First-principles data

r2SCAN+rVV10 shifted to the HSE06 gap predicts that C14H12Br2CoO6 (space group C2/c) has a n(0) of 1.82, an optical permittivity ε_opt of 3.32, a refractive index at 589 nm of 1.89, a static electronic birefringence of 0.323, a birefringence at 589 nm of 0.369 and an Abbe number (νd) of 14.
r2SCAN+rVV10 gives Ga2Na2GeSe6 (space group Fdd2) a volume per atom of 26.7 Å³/atom.
DFT-r2SCAN predicts that Rb3Hg4F12 (space group Im-3) has an E_form of -2.00 eV/atom.
DFT-r2SCAN predicts that CaRhGe3 (space group I4mm) has a volume per atom of 19.3 Å³/atom.
DFT-r2SCAN gives NbHf5N6 (space group C2/m) an interband ε2 at 3 eV of 2.7 and an interband ε2 at 5 eV of 2.9.
r2SCAN+rVV10 predicts that TlK2CsBr4 (space group P2/m) has a ⟨V_Bader⟩(Cs) of 38.6 Å³, a ⟨V_Bader⟩(K) of 22.3 Å³, a ⟨V_Bader⟩(Tl) of 35.2 Å³ and a ⟨V_Bader⟩(Br) of 46.0 Å³.
r2SCAN+U predicts that Ti3Fe2P6O24Te (space group P1) has a splitting between the top valence band and the next same-spin band of 0.15 eV and a depth of the opposite-spin valence-band top below the VBM of 1.97 eV.
DFT-r2SCAN gives AuPtY2 (space group Amm2) a N(EF) with SOC of 0.54 per eV per atom.
DFT-r2SCAN gives FeMn4V5 (space group P4/mmm) a bare conduction-electron plasma energy Ep of 4.32 eV, a ħω of the lowest plasmon of 16.03 eV, a solar absorptivity of the opaque material of 45 %, a visible light transmittance of a 10 nm film of 24 %, an energy width ΔE of the hyperbolic window of 0.00 eV and an absorptive part ε2 of the interband dielectric function averaged from 800 to 2500 nm of 28.
DFT-r2SCAN predicts that W3V2 (space group P-1) has a NN V–V separation of 2.66 Å, a nearest-neighbour bond length d(V–W) of 2.66 Å and a NN W–W separation of 2.67 Å.
DFT-r2SCAN predicts that SnIrMgCa (space group Cmc21) has a bare conduction-electron plasma energy Ep of 3.83 eV, a smallest principal value of unscreened ħω_p of 1.64 eV, a ħω of the lowest plasmon of 13.33 eV, a plasmonic quality factor −ε1/ε2 at 633 nm of 0.26, a solar absorptivity of the opaque material of 44 % and a visible light transmittance of a 10 nm film of 40 %.
DFT-r2SCAN predicts that In3PtSr (space group Pnma) has a ρλ figure of merit along the worst transport axis of 55.0 ×10⁻¹⁶ Ω m².
r2SCAN+rVV10 predicts that C11H9ClN2O2 (space group P-1) has a nearest-neighbour bond length d(H–N) of 1.02 Å, a nearest-neighbour bond length d(H–O) of 1.03 Å, a nearest-neighbour bond length d(C–H) of 1.08 Å, a nearest-neighbour bond length d(C–N) of 1.16 Å, a nearest-neighbour bond length d(C–O) of 1.25 Å and a NN C–C separation of 1.38 Å.
DFT-r2SCAN predicts that AuNiY2 (space group P21/m) has a N_4d(EF) of Y in states/(eV·Y atom) of 0.76, a N_3d(EF) of Ni in states/(eV·Ni atom) of 0.27 and a N_5d(EF) of Au in states/(eV·Au atom) of 0.045.
DFT-r2SCAN predicts that GaInAu3Ag (space group P21/m) has a volume-specific absorption cross-section σ_abs/V of a small sphere in H₂O (400–700 nm) of 14 μm²/μm³ and a volume-specific absorption cross-section σ_abs/V of a small sphere in H₂O (700–1350 nm) of 2.5 μm²/μm³.
DFT-r2SCAN gives Sm4N2S3 (space group C2/m) a Bader partial charge averaged over Sm sites of 1.92 e, a Bader partial charge averaged over N sites of -1.75 e and a Bader partial charge averaged over S sites of -1.39 e.